{"compound": "IrCo4Pt", "space_group": "P-3m1", "system": "(11-20) facet, 7.8 Å film", "method": "r²SCAN", "net magnetic moment [μB/atom]": 1.44}
{"compound": "Co3Si2Ge", "space_group": "P-3m1", "method": "MS2", "net magnetic moment [μB/atom]": 0.46}
{"compound": "Hf2VTe6", "space_group": "C2/m", "method": "LDA", "net magnetic moment [μB/atom]": 0.17}
{"compound": "Fe", "space_group": "R-3m", "system": "(0001) facet, 7.7 Å film", "method": "HSE", "net magnetic moment [μB/atom]": 2.86}
{"compound": "MgSc2MnO6", "space_group": "R-3", "system": "(11-20) facet, 5.3 Å film", "method": "HSEsol", "net magnetic moment [μB/atom]": 0.30}
{"compound": "NiBi2O6", "space_group": "P42/mnm", "method": "r²SCAN", "remark": "doubtful", "net magnetic moment [μB/atom]": 0.22}
{"compound": "MoO2", "space_group": "Fm-3m", "system": "(311) surface, 8.9 Å film", "method": "r2SCAN+SOC", "net magnetic moment [μB/atom]": 0.67}
{"compound": "U2N2ICl", "space_group": "P4mm", "method": "optPBE-vdW", "net magnetic moment [μB/atom]": 0.67}
{"compound": "Co2CuAl2", "space_group": "I4/mmm", "method": "GGA-PBEsol", "net magnetic moment [μB/atom]": 0.48}
{"compound": "Mn6Sn2CN", "space_group": "C2/m", "method": "r²SCAN", "net magnetic moment [μB/atom]": 1.96}
{"compound": "TiIn", "system": "slab model of the (001) surface, about 10 Å thick ({10-10} on the underlying hexagonal axes), with Cd for the outermost In", "method": "HSE", "net magnetic moment [μB/atom]": 0.79}
{"compound": "Cr2InCl6", "space_group": "P-31m", "system": "(11-20) surface, 6.2 Å film", "method": "HSE", "net magnetic moment [μB/atom]": 0.78}